Computed values

- LiSbBr4 (P2/m): r2SCAN+rVV10 formation enthalpy -0.99 eV per atom
- SnSi5 (P-1): DFT-r2SCAN formation enthalpy 0.06 eV per atom
- Chevrel-phase CoMo6Se8: DFT-r2SCAN formation enthalpy -0.50 eV per atom
- BiSc2O5 (Pc): r2SCAN+rVV10 formation enthalpy -2.84 eV per atom
- CaZn2CoTe4 (P3m1): DFT-r2SCAN formation enthalpy -0.72 eV per atom
- WAlSi2 (P42/mnm): DFT-r2SCAN formation enthalpy 0.11 eV per atom
- SrMo2SnAs6 (P-1): DFT-r2SCAN formation enthalpy -0.39 eV per atom
- NbCrP3 (C2/m): r2SCAN+rVV10 formation enthalpy -0.59 eV per atom
- Cu2SnPS4F (P21/c): r2SCAN+rVV10 formation enthalpy -0.69 eV per atom
- Ca2SnN2 (Cmce): DFT-r2SCAN formation enthalpy -0.82 eV per atom
- Zn2AuInO4 (P63/mmc): DFT-r2SCAN formation enthalpy -1.41 eV per atom
- MnRuCu3As (P21/m): DFT-r2SCAN formation enthalpy -0.12 eV per atom